DFT results

With HSE06 with spin–orbit coupling, we obtain for hole-type charge carriers in Sr3Al2Sn2 in Immm, No. 71 a Seebeck coefficient at 900 K (doping 1e+18 per cm³) of -7 μV/K, a Seebeck coefficient at 900 K (doping 1e+19 per cm³) of -7 μV/K, a Seebeck coefficient at 900 K (doping 1e+20 per cm³) of -8 μV/K and a Seebeck coefficient at 900 K (doping 1e+21 per cm³) of -11 μV/K.

Calculations on holes in SrBiO2(NO3) in Cm with r2SCAN with spin–orbit coupling yield a Seebeck coefficient at 900 K (doping 1e+18 per cm³) of 737 μV/K, a Seebeck coefficient at 900 K (doping 1e+19 per cm³) of 539 μV/K, a Seebeck coefficient at 900 K (doping 1e+20 per cm³) of 342 μV/K and a Seebeck coefficient at 900 K (doping 1e+21 per cm³) of 152 μV/K.

With HSE06 with spin–orbit coupling, we obtain for holes in BiS2 in C2/m a Seebeck coefficient at 900 K (doping 1e+18 per cm³) of 693 μV/K, a Seebeck coefficient at 900 K (doping 1e+19 per cm³) of 501 μV/K, a Seebeck coefficient at 900 K (doping 1e+20 per cm³) of 306 μV/K and a Seebeck coefficient at 900 K (doping 1e+21 per cm³) of 127 μV/K.

With HSE06 with spin–orbit coupling, we obtain for electrons as charge carriers in Cs2PtC2 in P-3m1, No. 164 a Seebeck coefficient at 900 K (doping 1e+18 per cm³) of -651 μV/K, a Seebeck coefficient at 900 K (doping 1e+19 per cm³) of -455 μV/K, a Seebeck coefficient at 900 K (doping 1e+20 per cm³) of -272 μV/K and a Seebeck coefficient at 900 K (doping 1e+21 per cm³) of -121 μV/K.

Calculations on electrons in Ta12WO33 in C2 with HSE06 with spin–orbit coupling yield a Seebeck coefficient at 900 K (doping 1e+18 per cm³) of -612 μV/K, a Seebeck coefficient at 900 K (doping 1e+19 per cm³) of -414 μV/K, a Seebeck coefficient at 900 K (doping 1e+20 per cm³) of -222 μV/K and a Seebeck coefficient at 900 K (doping 1e+21 per cm³) of -74 μV/K.

Calculations on electrons in K2PdAs2 in Cmcm with HSE06 with spin–orbit coupling yield a Seebeck coefficient at 900 K (doping 1e+18 per cm³) of -781 μV/K, a Seebeck coefficient at 900 K (doping 1e+19 per cm³) of -590 μV/K, a Seebeck coefficient at 900 K (doping 1e+20 per cm³) of -391 μV/K and a Seebeck coefficient at 900 K (doping 1e+21 per cm³) of -195 μV/K.

With HSE06 with spin–orbit coupling, we obtain for holes in In3AlF6 in Fmmm a Seebeck coefficient at 900 K (doping 1e+18 per cm³) of 672 μV/K, a Seebeck coefficient at 900 K (doping 1e+19 per cm³) of 474 μV/K, a Seebeck coefficient at 900 K (doping 1e+20 per cm³) of 277 μV/K and a Seebeck coefficient at 900 K (doping 1e+21 per cm³) of 106 μV/K.

With r2SCAN with spin–orbit coupling, we obtain for electrons in CsBeF3 in Pnma a Seebeck coefficient at 900 K (doping 1e+18 per cm³) of -555 μV/K, a Seebeck coefficient at 900 K (doping 1e+19 per cm³) of -358 μV/K and a Seebeck coefficient at 900 K (doping 1e+20 per cm³) of -173 μV/K.

Calculations on hole-type charge carriers in beta-copper monoiodide in P-3m1, No. 164 with r2SCAN with spin–orbit coupling yield a Seebeck coefficient at 900 K (doping 1e+18 per cm³) of 695 μV/K, a Seebeck coefficient at 900 K (doping 1e+19 per cm³) of 498 μV/K, a Seebeck coefficient at 900 K (doping 1e+20 per cm³) of 308 μV/K and a Seebeck coefficient at 900 K (doping 1e+21 per cm³) of 164 μV/K.

Calculations on hole-type charge carriers in C4H12F2Ga2N2O8P2 in P-1, No. 2 with HSE06 with spin–orbit coupling (remark: The holes are so heavy that they may hop rather than move in bands, which the calculation assumes) yield a Seebeck coefficient at 900 K (doping 1e+18 per cm³) of 840 μV/K, a Seebeck coefficient at 900 K (doping 1e+19 per cm³) of 642 μV/K, a Seebeck coefficient at 900 K (doping 1e+20 per cm³) of 443 μV/K and a Seebeck coefficient at 900 K (doping 1e+21 per cm³) of 243 μV/K.

Calculations on hole-type charge carriers in ordered Ga0.75Al0.25N in P-43m, No. 215 with HSE06 with spin–orbit coupling yield a Seebeck coefficient at 900 K (doping 1e+18 per cm³) of 799 μV/K, a Seebeck coefficient at 900 K (doping 1e+19 per cm³) of 600 μV/K, a Seebeck coefficient at 900 K (doping 1e+20 per cm³) of 403 μV/K and a Seebeck coefficient at 900 K (doping 1e+21 per cm³) of 210 μV/K.

With r2SCAN with spin–orbit coupling, we obtain for holes in alpha-MoO3 in Pnma a Seebeck coefficient at 900 K (doping 1e+18 per cm³) of 786 μV/K, a Seebeck coefficient at 900 K (doping 1e+19 per cm³) of 588 μV/K, a Seebeck coefficient at 900 K (doping 1e+20 per cm³) of 390 μV/K and a Seebeck coefficient at 900 K (doping 1e+21 per cm³) of 197 μV/K.

Calculations on holes in BaAg2GeSeS3 in P1 with HSE06 with spin–orbit coupling yield a Seebeck coefficient at 900 K (doping 1e+18 per cm³) of 536 μV/K, a Seebeck coefficient at 900 K (doping 1e+19 per cm³) of 339 μV/K and a Seebeck coefficient at 900 K (doping 1e+20 per cm³) of 158 μV/K.

With r2SCAN with spin–orbit coupling, we obtain for electrons as charge carriers in dilithium hexafluorozirconate (Li2ZrF6) in P-31m, No. 162 (remark: The electrons are so heavy that they may hop rather than move in bands, which the calculation assumes) a Seebeck coefficient at 900 K (doping 1e+18 per cm³) of -920 μV/K, a Seebeck coefficient at 900 K (doping 1e+19 per cm³) of -722 μV/K, a Seebeck coefficient at 900 K (doping 1e+20 per cm³) of -524 μV/K and a Seebeck coefficient at 900 K (doping 1e+21 per cm³) of -325 μV/K.

Calculations on hole-type charge carriers in monoclinic cobalt diantimonide with HSE06 with spin–orbit coupling yield a Seebeck coefficient at 900 K (doping 1e+18 per cm³) of 4 μV/K, a Seebeck coefficient at 900 K (doping 1e+19 per cm³) of 5 μV/K, a Seebeck coefficient at 900 K (doping 1e+20 per cm³) of 16 μV/K and a Seebeck coefficient at 900 K (doping 1e+21 per cm³) of 60 μV/K.

Calculations on electrons in InN in F-43m with r2SCAN with spin–orbit coupling (remark: The undoped crystal's own electrons and holes change the coefficient by 10 μV/K or more up to 10¹⁸ per cm³ at 300 K, up to 10¹⁹ at 600 K and up to 10¹⁹ at 900 K, and the second set's often at heavier doping and lower temperature too. Those values hang on the gap, and on giving electrons and holes the same relaxation time. r2SCAN can close a real gap. HSE06 gives these bands a gap of 0.48 eV) yield a Seebeck coefficient at 900 K (doping 1e+18 per cm³) of -48 μV/K and a Seebeck coefficient at 900 K (doping 1e+19 per cm³) of -66 μV/K.

With r2SCAN with spin–orbit coupling, we obtain for hole-type charge carriers in lacroixite (NaAl(PO4)F) a Seebeck coefficient at 900 K (doping 1e+18 per cm³) of 810 μV/K, a Seebeck coefficient at 900 K (doping 1e+19 per cm³) of 612 μV/K, a Seebeck coefficient at 900 K (doping 1e+20 per cm³) of 414 μV/K and a Seebeck coefficient at 900 K (doping 1e+21 per cm³) of 219 μV/K.

With r2SCAN with spin–orbit coupling, we obtain for hole-type charge carriers in thallium bismuth disulfide (TlBiS2) in R-3m, No. 166 (remark: The undoped crystal's own electrons and holes change the coefficient by 10 μV/K or more up to 10¹⁸ per cm³ at 300 K, up to 10¹⁹ at 600 K and up to 10¹⁹ at 900 K, and the second set's often at heavier doping and lower temperature too. Those values, of which some even have their sign reversed, hang on the gap, and on giving electrons and holes the same relaxation time. r2SCAN usually makes a gap too narrow. HSE06 gives these bands a gap of 0.27 eV) a Seebeck coefficient at 900 K (doping 1e+18 per cm³) of -16 μV/K, a Seebeck coefficient at 900 K (doping 1e+19 per cm³) of 155 μV/K, a Seebeck coefficient at 900 K (doping 1e+20 per cm³) of 221 μV/K and a Seebeck coefficient at 900 K (doping 1e+21 per cm³) of 124 μV/K.

Calculations on hole-type charge carriers in Ag6SbAsS6 in R3, No. 146 with r2SCAN with spin–orbit coupling yield a Seebeck coefficient at 900 K (doping 1e+18 per cm³) of 572 μV/K, a Seebeck coefficient at 900 K (doping 1e+19 per cm³) of 377 μV/K, a Seebeck coefficient at 900 K (doping 1e+20 per cm³) of 191 μV/K and a Seebeck coefficient at 900 K (doping 1e+21 per cm³) of 51 μV/K.

With r2SCAN with spin–orbit coupling, we obtain for hole-type charge carriers in Cu2BeSnS4 in I-42m, No. 121 (remark: The undoped crystal's own electrons and holes change the coefficient by 10 μV/K or more up to 10¹⁹ per cm³ at 600 K and up to 10²⁰ at 900 K, and the second set's often at heavier doping and lower temperature too. Those values, of which some even have their sign reversed, hang on the gap, and on giving electrons and holes the same relaxation time. r2SCAN usually makes a gap too narrow. HSE06 gives these bands a gap of 1.16 eV) a Seebeck coefficient at 900 K (doping 1e+18 per cm³) of -118 μV/K, a Seebeck coefficient at 900 K (doping 1e+19 per cm³) of -2 μV/K, a Seebeck coefficient at 900 K (doping 1e+20 per cm³) of 302 μV/K and a Seebeck coefficient at 900 K (doping 1e+21 per cm³) of 169 μV/K.

Calculations on holes in KMgBO3 in P213 with r2SCAN with spin–orbit coupling (remark: The holes are so heavy that they may hop rather than move in bands, which the calculation assumes) yield a Seebeck coefficient at 900 K (doping 1e+18 per cm³) of 833 μV/K, a Seebeck coefficient at 900 K (doping 1e+19 per cm³) of 634 μV/K, a Seebeck coefficient at 900 K (doping 1e+20 per cm³) of 435 μV/K and a Seebeck coefficient at 900 K (doping 1e+21 per cm³) of 234 μV/K.

Calculations on electrons as charge carriers in tin(II) tungstate (SnWO4) in P21/c, No. 14 with r2SCAN with spin–orbit coupling yield a Seebeck coefficient at 900 K (doping 1e+18 per cm³) of -797 μV/K, a Seebeck coefficient at 900 K (doping 1e+19 per cm³) of -599 μV/K, a Seebeck coefficient at 900 K (doping 1e+20 per cm³) of -401 μV/K and a Seebeck coefficient at 900 K (doping 1e+21 per cm³) of -206 μV/K.

Calculations on electrons in Y2Si2O7 in Pnma with r2SCAN with spin–orbit coupling yield a Seebeck coefficient at 900 K (doping 1e+18 per cm³) of -553 μV/K, a Seebeck coefficient at 900 K (doping 1e+19 per cm³) of -357 μV/K, a Seebeck coefficient at 900 K (doping 1e+20 per cm³) of -175 μV/K and a Seebeck coefficient at 900 K (doping 1e+21 per cm³) of -56 μV/K.

With r2SCAN with spin–orbit coupling, we obtain for hole-type charge carriers in Mg2(BO3)F in Pnma, No. 62 (remark: The holes are so heavy that they may hop rather than move in bands, which the calculation assumes) a Seebeck coefficient at 900 K (doping 1e+18 per cm³) of 864 μV/K, a Seebeck coefficient at 900 K (doping 1e+19 per cm³) of 666 μV/K, a Seebeck coefficient at 900 K (doping 1e+20 per cm³) of 467 μV/K and a Seebeck coefficient at 900 K (doping 1e+21 per cm³) of 267 μV/K.